1. fcc Cu: DFT-PBE electronic DOS g(EF) 0.294 states/eV per atom, Fermi velocity averaged over the Fermi surface 11.29 10⁵ m/s
2. PdNi₇ in P2/m: MEAM (force field) Voigt–Reuss–Hill shear modulus 83.84 GPa, Hill-averaged Young's modulus 218.9 GPa, Poisson's ratio (Voigt–Reuss–Hill average) 0.305, longitudinal wave velocity of the polycrystalline aggregate 5.673 km/s, shear sound speed (polycrystalline) 3.002 km/s, Debye temperature from elastic constants 442.1 K
3. RbCSeF₃ in P2₁/c: DFT (r2SCAN) (remark: without LO-TO splitting) highest optical phonon frequency at Γ 1063 cm-1
4. PbCdS2 in R-3m: DFT-PBEsol lowest zone-center optical phonon frequency (negative if imaginary) 66.88 cm-1
5. LaTaO₄ in P2/c: HSE06@PBE calculated energy band gap 5.8 eV
6. Na₃CuCl₄ in P4̄3m: DFT-PBE lowest zone-center optical phonon frequency (negative if imaginary) 57.15 cm-1, ⟨ε∞⟩ 2.525
7. CrTaS₄, 2D form: DFT-PBEsol (remark: not the ground state) net spin moment 0.4 μ_B/atom
8. Zr₃TaAl₂C₂ in P3m1, +1.5% uniaxial strain along [0001]: DFT-PBE atomic volume 17 A^3/atom
9. HfTiO4 in C2/m: SevenNet-0 (machine-learned potential) (remark: without LO-TO splitting) highest optical phonon frequency at Γ 773 cm-1
10. VC in P6̄m2, -2% biaxial strain in the (0001) plane: WC (remark: without LO-TO splitting) highest optical phonon frequency at Γ 581 cm-1
11. In2GaAlO6 in P-6m2, at 2 GPa: HSE06@PBE calculated energy band gap 3.8 eV
12. Ta2GaAl in Pmmm, -1.5% biaxial strain in the (001) plane: DFT-PBE average DOS within approximately ±0.2 eV of the Fermi level 0.393 states/eV per atom, Fermi velocity averaged over the Fermi surface 5.802 10⁵ m/s
13. 3C-SiC: GW (G₀W₀@PBE) calculated energy band gap 2.2 eV [experiment: band gap = 2.39 eV (cubic, 300 K)]
14. PbCaTi₂O₆ in I4̄2m: DFT (LDA) calculated smallest direct gap 1.757 eV
15. Ba2NiMoO6 in Fm-3m, on the lattice of Sr2NiMoO6: PBE+U net spin moment 0.2 μ_B/atom
16. WVC2 in Pmm2: DFT (LDA) (remark: doubtful: it includes the strain energy of another functional's geometry) E_form -0.2 eV per atom